We ran HSE06 on Ge incorporated on the Al sublattice paired with Zn incorporated on the Al sublattice in alpha-alumina (R3̄c, rhombohedral) (charge -1, spin 1/2, about C3 symmetry, nucleus: Al with 6 O at 1.83 to 1.99 Å, 2.82 Å from the atom with the most spin, mean of 3 alike) (remark: this charge is never the stable one; the isotropic part lacks core polarization) and found that its smallest-magnitude principal value of the ²⁷Al hyperfine tensor is -3.20 MHz, its intermediate-magnitude principal value of the ²⁷Al hyperfine tensor is -4.54 MHz and its ²⁷Al principal hyperfine constant Aii (largest in magnitude) is -4.81 MHz.
When Sc incorporated on the Al sublattice paired with Ti incorporated on the Al sublattice in wurtzite aluminum nitride (charge -1, spin 1, about Cs symmetry, nucleus: Al with 4 N at 1.81 to 1.91 Å, 3.18 Å from the atom with the most spin, mean of 2 alike) is calculated with HSE06 (remark: the isotropic part lacks core polarization), the smallest-magnitude principal value of the ²⁷Al hyperfine tensor is 7.36 MHz, the intermediate-magnitude principal value of the ²⁷Al hyperfine tensor is 8.15 MHz and the ²⁷Al principal hyperfine constant Aii (largest in magnitude) is 9.82 MHz.